compound & space group & case & method & remark & result \\
\hline
OH-terminated α-cristobalite SiO$_{2}$(101) with 4.9 single Si-OH groups per nm² & - & band of the symmetric Si-C stretch of CH3 bonded to Si (mixed with the symmetric Si-O stretch of O bonded to two Si; one mode per cell) at the reacting site before the step O-SiMe3* + HfCl4 → O-HfCl3* + SiMe3Cl (earlier: SiMe3(NMe2) binds at O-H and loses NMe2 as HNMe2), cell area 1.6 nm² & GGA-PBEsol & - & average length of the stretching bonds 1.864 Å \\
clean monoclinic HfO$_{2}$($\bar{1}$11) surface & - & one impact of a neutral 50 eV Kr atom, normally incident, aimed 0.80 Å from O at depth 1.2 Å and 1.59 Å from Hf at depth 1.2 Å, substrate temperature 0 K, depths relative to the highest substrate atom, negative above it & r2SCAN molecular dynamics & one trajectory, not a mean & projectile depth at 35.7 fs 0.40 Å; projectile depth at 42.8 fs 0.81 Å; projectile depth at 141.3 fs 2.61 Å; projectile depth at 263.6 fs 1.36 Å; projectile depth at 372.1 fs -0.39 Å; projectile depth at 492.1 fs -2.93 Å \\
bare TiN(100) & - & band of the Ti-N stretch of N bonded to Hf and five Ti (mixed with the motion of the slab's own bonds; one mode per cell) at the reacting site after the step HfCl4 → HfCl3* + Cl*, 1.2 nm² cell & GGA-PBEsol & the product may have lower forms & average length of the stretching bonds 2.213 Å \\
free-standing (001) slab of monoclinic (P21/c) Hf$_{0.5}$Zr$_{0.5}$O$_{2}$ with 6 cation layers & - & Hf and Zr on alternating planes, 2×1 lateral cell, bare faces, 1 Be_Hf + 1 V_O in each 53 Å² cell, dopants at the film centre & r2SCAN+rVV10 & not checked against measurements; the k-mesh can miss a band edge & I$_{P}$ at the higher-vacuum-level face (pre-doping) 8.14 eV; ionisation potential at the surface with the lower vacuum level before doping 7.34 eV; EA on the side with the higher vacuum level before dopant incorporation 4.13 eV; χ at the face whose vacuum level was lower before doping 3.33 eV; theoretical band gap E$_{g}$ (counting any surface states) 4.0 eV \\
bulk α-PbO2-type (Pbcn) GeO2 & - & - & r2SCAN+rVV10 & not checked against measurements & volume per cation 27.35 Å³; energy relative to bulk rutile (P42/mnm) 99.7 meV per cation \\
a-InGaZnO$_{4}$ dosed with 7.7 HCl per nm², starting from the bare surface & - & recoil ejection of GaCl from the surface, kick along the outward normal to the group GaCl as a whole with ligands that it shared with its neighbours, which has 3 Ga-O, 1 Ga-Cl and 1 Cl-Zn bonds to the surface and whose Ga lies 4.11 Å below the highest atom, 1.16 nm² cell at 0 K, one trajectory after a recoil of 12.54 eV, the departing fragment being the kicked atoms with any ligands that hung on them, less any that have broken away & r2SCAN molecular dynamics & may be off, as the trajectory didn't conserve energy well; a learned potential made the glass & retarding force on the leaving fragment at 111.8 fs 0.39 eV/Å; retarding force on the leaving fragment at 137.9 fs 2.14 eV/Å; retarding force on the leaving fragment at 172.87 fs -0.09 eV/Å; retarding force on the leaving fragment at 219.51 fs -0.83 eV/Å; retarding force on the leaving fragment at 272.73 fs -1.14 eV/Å; retarding force on the leaving fragment at 328.76 fs -3.21 eV/Å \\
Si & #227 & O substituting for Si at the 90° Shockley partial, Burgers vector 1/6⟨112⟩, line along ⟨110⟩, glide plane (111), core structure: glide set, with the double-period reconstruction, one defect per 15.4 Å of line & HSE06 on r2SCAN geometries & the same calculation in r2SCAN missed its lab check & segregation energy to the dislocation with E$_{F}$ at VBM + 0.09 eV, sign chosen so that positive means attraction 2.15 eV; segregation energy to the dislocation with E$_{F}$ at VBM + 0.97 eV, sign chosen so that positive means attraction 1.99 eV \\
the gas-phase insertion TaH3Cp2 + SiH2 → TaH2(SiH3)Cp2 & - & - & transition-state theory with Eckart tunneling on r2SCAN-D4//ωB97X-D3(BJ) & the same calculation in ωB97M-V missed its lab check on rates; in ωB97M-V at 300 °C it's limited by collisions, so only an upper bound; overstated, as the saddle lies below the reactants; may be far slower at low pressure & log10 of the high-pressure-limit rate constant (cm³ molecule⁻¹ s⁻¹) at 100 °C -9.4; log10 of the high-pressure-limit rate constant (cm³ molecule⁻¹ s⁻¹) at 200 °C -9.3; log10 of the high-pressure-limit rate constant (cm³ molecule⁻¹ s⁻¹) at 300 °C -9.3; log10 of the high-pressure-limit rate constant (cm³ molecule⁻¹ s⁻¹) at 400 °C -9.2 \\
free-standing rock-salt (Fm-3m) ZnO(110) slab with 10 cation layers & - & 2×2 slab, coverage of 3 H$_{2}$O per 51 Å² on each face & one-shot HSE06 on r2SCAN+rVV10 orbitals and geometries & not checked against measurements; sensitive to the arrangement of H & ionisation energy minus that of the adsorbate-free film (taken from the bulk valence band edge, mean of both sides) -1.10 eV \\
α-Al$_{2}$O$_{3}$ & #167 & Zr$_{\mathrm{Al}}$-H$_{\mathrm{i}}$, charge -1, spin 1/2, about C1 symmetry, nucleus: O with 3 Al at 1.81 to 1.90 Å and 1 Zr at 2.11 Å, 2.11 Å from the atom with the most spin & r2SCAN on HSE06 geometries & - & electric quadrupole interaction constant eQV_zz/h of O-17 2.50 MHz; N↑ − N↓ in the atom's Voronoi cell 0.059 electrons \\
gas-phase reaction of AlH(CH$_{3}$)$_{2}$ with CH$_{3}$C(O)OH giving AlH(CH$_{3}$C(O)O)(CH$_{3}$) and CH$_{4}$ & - & - & transition-state theory with Eckart tunneling on ωB97M-V//ωB97X-D3(BJ) & this method missed its lab check on rates; in ωB97M-V at 300 °C it's limited by collisions, so only an upper bound; overstated, as the saddle lies below the reactants & log10 per-collision reaction probability (HPL, 100 °C) 0.0; log10 per-collision reaction probability (HPL, 200 °C) 0.0; log10 per-collision reaction probability (HPL, 300 °C) 0.0; log10 per-collision reaction probability (HPL, 400 °C) -0.3 \\
W-substituted R3m InGaZnO$_{4}$ (Zn-site fraction 6.25%, dopant density 7.7×10²⁰ cm⁻³) & - & Ga and Zn in separate layers, periodic neutral dopants, undoped r2SCAN lattice, site symmetry 3m, no SOC & TASK on r2SCAN geometries & not checked against measurements & theoretical mean energy of the in-gap dopant band (majority spin, VBM = 0) 2.25 eV; theoretical energy of the in-gap impurity band bottom in the majority-spin channel with respect to the valence band edge 2.24 eV; theoretical upper limit of the majority-spin band of impurity gap states above the valence-band maximum (VBM) 2.25 eV; fractional occupancy f of the majority-spin impurity band within the gap 100 %; fraction of the majority-spin in-gap impurity band localized on W 71 %; proportion of the impurity-induced majority-spin gap states on the tungsten atom's nearest neighbours 18 % \\
gas-phase dissociative electron attachment e⁻ + SnCl3(NMe2) → SnCl2(NMe2)⁻ + Cl & - & - & CCSD(T)//ωB97X-D3(BJ) & not checked against measurements & thermochemical threshold E$_{th}$(0 K) 0.16 eV \\
tungsten nitride WN & #221 & vanadium diffusing interstitially & optB86b-vdW on r2SCAN geometries & - & μ(V) in the lowest-energy state 0 μB \\
non-crystalline In-Zn oxide of metal composition In:Zn = 1:2 & - & Zn atom (bonded to 4 O and 1 H; to 5 O without the defect; 2.15 Å from the defect) at an O vacancy holding one H (charge +1; as H on metal; the missing O was bonded to 1 In and 3 Zn; nearest metals Zn at 1.7 Å, Zn at 2.0 Å, Zn at 2.3 Å, In at 2.8 Å and In at 3.1 Å) & r2SCAN meta-GGA & not checked against measurements; a learned potential made the glass; includes a lasting rearrangement of the glass; without the cell's charged background, about 0.2 eV higher per unit of positive charge; with the core hole its sign may differ & Zn 1s binding energy shift in the initial-state approximation, relative to the Zn mean in the pristine film 0.45 eV; Zn 1s binding energy shift without final-state effects, relative to the same atom in the absence of the defect 0.25 eV \\
a Si dangling bond (backed by two N and one O) near the interface of Si2N2O on Si(001) & - & 3.4 Å into the amorphous Si2N2O from interface 2, total charge 0, reaction: Si• + HF → Si-F + H & HISS & one path at one site in one model; the released atom ends up bonded, not free; an end point may not be fully relaxed; more than one step, with one saddle converged; not checked against measurements & activation energy for the reverse reaction, E$_{a}$,r 2.56 eV \\
fluorinated bixbyite In$_{2}$O$_{3}$(111) with 3.4 F/nm² & - & ligand transfer F* + AlCl(CH3)2 → CH3* + AlFCl(CH3), which hands CH3 to a top In atom (originally bonded to 3 O and 3 F), 1.78 nm² surface cell & rev-vdW-DF2//r2SCAN+rVV10 & r2SCAN+rVV10 missed its lab check on barriers; a higher saddle may lie on the way; the barrier may be largely the molecule's release from another site; the reagent may bind far more strongly at the surface's O & activation energy from the adsorbed state 1.60 eV; overall barrier including desorption (largest rise from any state to a later one) 2.58 eV \\
non-crystalline Ga-Zn oxide of metal composition Ga:Zn = 1:2 & - & Zn atom (bonded to 4 O at 1.95 to 2.02 Å), no defects, quench #6 & r2SCAN with semicore states & such values missed their lab check; a learned potential made the glass & ⁶⁷Zn quadrupole coupling constant (C_Q) 22.6 MHz \\
Al2 As1 Sb1 & #115 & Re$_{\mathrm{Al}}$, alloy with an ordered atomic arrangement & DD-RSH-CAM & a charge may not be stable & upper limit of the stable charge-state range 2 e; lowest stable charge state q -1 e \\
Si$_{0.5}$Ge$_{0.5}$(100) with each dimer bearing OH at its Si end and H at its Ge end, on alternating sides from dimer to dimer along the row & - & band of the antisymmetric deformation of CH3 bonded to N (12 modes per cell) at the reacting site after the step O-H* + Hf(NMe2)4 → O-Hf(NMe2)3* + HNMe2, cell area 1.2 nm² & GGA-PBEsol & not checked against measurements; one random arrangement of the alloy; the product may have lower forms; rough, from few k-points & integrated IR absorption intensity per cell, summed over both in-plane polarisations 77 km/mol \\
gaseous RuMeF & - & name: fluoro(methyl)ruthenium & binary-encounter-Bethe (BEB) theory on G0W0 levels//ωB97X-D3(BJ) & not checked against measurements & total electron impact ionisation cross-section at 70 eV 10.2 Å²; total electron impact ionisation cross-section at 100 eV 10.2 Å²; total electron impact ionisation cross-section at 200 eV 8.45 Å²; total electron impact ionisation cross-section at 500 eV 5.18 Å²; total electron impact ionisation cross-section at 1000 eV 3.20 Å² \\
non-crystalline Ga-Zn oxide of metal composition Ga:Zn = 1:1 & - & O atom (bonded to 2 Ga and 1 Zn; 2.90 Å from the defect) at interstitial H (charge -1; as a hydroxyl; nearest metals Ga at 2.5 Å, Ga at 2.6 Å, Zn at 2.6 Å, Zn at 2.9 Å and Zn at 3.4 Å) & r2SCAN meta-GGA & such values missed their lab check; a learned potential made the glass; metals trap two of the electrons; includes a lasting rearrangement of the glass & oxygen-17 quadrupolar coupling C_Q 4.42 MHz; asymmetry parameter of the nuclear quadrupole interaction 0.65 \\
aluminum-vacancy–hydrogen complex near the interface of an amorphous Al$_{2}$O$_{3}$ film on amorphous InGaZnO$_{4}$ & - & at a depth of 1.8 Å in amorphous Al$_{2}$O$_{3}$ from interface 1 & HSE06 hybrid DFT & one site in one model; this method missed its lab check & isotropic O-17 hyperfine coupling constant of the atom with the largest spin density, charge state -1 -41.3 MHz \\
otherwise clean InAs(110) surface & - & reaction H* → H(g) (desorption of a radical) at a surface In atom, with a bare neighbouring As atom, 1.57 nm² surface cell & r2SCAN+rVV10 & not checked against measurements & desorption energy, ΔE$_{des}$ 1.39 eV \\
amorphous In-Zn oxide (In:Zn = 1:1) & - & O atom (bonded to 2 In and 2 Zn; 3.17 Å from the defect) at interstitial H (charge +1; as a hydroxyl; nearest metals In at 2.6 Å, In at 2.6 Å, In at 2.8 Å, Zn at 2.9 Å and Zn at 3.1 Å) & HSE06 on r2SCAN geometries & such values missed their lab check; a learned potential made the glass & oxygen-17 quadrupolar coupling C_Q -2.94 MHz \\
hafnon (HfSiO$_{4}$) & - & Y$_{\mathrm{Hf}}$-H$_{\mathrm{i}}$, ground-state structure at each charge state q & HSE06 hybrid DFT & the pair may not be bound; not checked against measurements & defect relaxation volume in charge state -2 at E$_{F}$ = E$_{VBM}$ 12.2 Å³; trace of the relaxation volume tensor for q = -2, E$_{F}$ at the CBM 4.3 Å³; biaxial strain coefficient of the formation energy ((001) plane, tensile strain positive) in charge state -2, Fermi energy at the valence-band maximum -162 meV/%; lowest slope of formation energy vs. tensile strain among defect orientations, uniaxial stress along [100], charge -2, Fermi level at the valence band maximum -105 meV/%; upper limit over orientations of the formation energy vs. tensile strain slope, uniaxial stress along [100], charge -2, Fermi energy at the valence band edge -49 meV/% \\
gaseous Si(NCO)4 & - & name: tetrakis(isocyanato)silane & binary-encounter-Bethe (BEB) theory on G0W0 levels//ωB97X-D3(BJ) & not checked against measurements & ⟨σ$_{ion}$ v⟩ for Maxwellian electrons at kT_e = 2 eV 1.7e-16 m³/s; ⟨σ$_{ion}$ v⟩ for Maxwellian electrons at kT_e = 3 eV 1.9e-15 m³/s; ⟨σ$_{ion}$ v⟩ for Maxwellian electrons at kT_e = 5 eV 1.6e-14 m³/s; ⟨σ$_{ion}$ v⟩ for Maxwellian electrons at kT_e = 10 eV 1e-13 m³/s \\
free-standing (110) slab of monoclinic (P21/c) Hf$_{0.5}$Zr$_{0.5}$O$_{2}$ with 8 cation layers & - & Hf planes alternating with Zr planes, HF coverage: 3 per 38 Å² cell on each face & r2SCAN+rVV10 & not checked against measurements; sensitive to the arrangement of H & cation layer 1–2 spacing change vs. bulk (layer 1 on the higher-E$_{vac}$ side) 4.3 %; cation layer 2–3 spacing change vs. bulk (layer 1 on the higher-E$_{vac}$ side) -2.2 %; cation layer 3–4 spacing change vs. bulk (layer 1 on the higher-E$_{vac}$ side) 2.4 %; cation layer 4–5 spacing change vs. bulk (layer 1 on the higher-E$_{vac}$ side) -1.2 %; cation layer 5–6 spacing change vs. bulk (layer 1 on the higher-E$_{vac}$ side) 2.3 %; cation layer 6–7 spacing change vs. bulk (layer 1 on the higher-E$_{vac}$ side) -2.2 % \\
thermal ALD of Cu on Cu(111) from Cu(P(CH3)3)Cp, then CH3CH2OH & - & doses: 10 Pa for 2 s then 100 Pa for 10 s, with 5 s purges & a mean-field microkinetic model on rev-vdW-DF2 (worse than guessing on published processes) & this model missed its lab check; the precursor already loosens a ligand as it lands; the model has no sink for the precursor's carbon, so any that stays limits growth; no growth of Cu; that may be false, as this functional puts deposition too far uphill & net areal density of Cu atoms added per cycle at 100 °C 0.00 atoms/nm² \\
hcp-Ru STGB (11$\bar{2}$2)[1$\bar{1}$00] with Pd solute & - & area per solute atom of 0.95 nm² & GGA-PBEsol & only its sign in r2SCAN was checked against measurements & Rice-Wang change in work of separation per solute atom, solute at its most stable site on either fracture surface (negative if embrittling) -0.99 eV \\
non-crystalline In-Zn oxide of metal composition In:Zn = 5:1 & - & In atom (bonded to 6 O; 3.97 Å from the defect) at interstitial H (charge +1; as a hydroxyl; nearest metals Zn at 2.5 Å, In at 2.6 Å, In at 2.6 Å, In at 3.0 Å and Zn at 3.2 Å) & LAK on r2SCAN geometries & such values missed their lab check, which had only other elements; a learned potential made the glass & ¹¹⁵In nuclear quadrupole coupling constant (C_Q) 141 MHz \\
orthorhombic-phase (100) Hf$_{0.5}$Zr$_{0.5}$O$_{2}$ on top of a-SiO$_{2}$ & - & Si atom (bonded to 4 O at 1.58 to 1.69 Å; 2.6 Å from the defect's centre; 0.9 Å into the amorphous SiO2 from the interface) at an O vacancy (charge +2; 0.4 Å into the orthorhombic Hf0.5Zr0.5O2 from the interface) in a stack & HSE06 hybrid DFT & one small model of the interface; the alloy is an ordered stand-in & IAO-derived net atomic charge q(Si) in the ground state 1.76 e \\